A Zn atom (bonded to 4 O; 2.89 Å from the defect) at interstitial H (charge +1; as a hydroxyl; nearest metals Ga at 2.5 Å, Ga at 2.6 Å, In at 2.6 Å, In at 2.7 Å and In at 2.7 Å) in amorphous InGaZnO4 (cooled at 3 K/ps) was studied in LAK on r²SCAN geometries (remark: such values missed their lab check; a learned potential made the glass; the sign means little, as η is near 1), where its ⁶⁷Zn NQCC (C_Q) equals -27.9 MHz.